phonons alone in r²SCAN, at 300 K predicts that Ni2Be2Si in P3m1, trigonal has an electron mean free path λ at 300 K (r2SCAN) of 9.5 nm.

HSE06 with spin-orbit coupling where it matters, averaged at 300 K, over all directions gives SnGeO3 in R-3, rhombohedral an average hole effective mass (HSE06) of 0.57 m_e.

r2SCAN predicts that CuSi2 in Fm-3m has an rms group velocity of electrons at the Fermi energy of 11.65 10⁵ m/s, a plasma frequency for light polarized along a of 8.85 eV, an ωp (E ∥ b) of 8.85 eV and a plasma frequency along the c axis of 8.85 eV.

r2SCAN predicts that Pb2MoO4 in P-4, tetragonal has a compression modulus of 57 GPa.